(0001) face of wurtzite-structure ZnO after hydroxylation, carrying 5.6 OH bridges per nm², surface Zn atom (bonded to 4 O, and to I of the adsorbate; 1.1 Å below the adsorbate-free surface's top heavy atom) beside the adsorbed product of the step O-H* + SnI4 → O-SnI3* + HI, surface coverage 0.92 nm⁻² by r²SCAN on r²SCAN+rVV10 geometries (remark: the slab has an unscreened polarization field; the product may have lower forms) -> Zn Bader charge (ground state) 1.26 e, Bader charge on Zn in the core-hole state, including the charge of the hole 1.80 e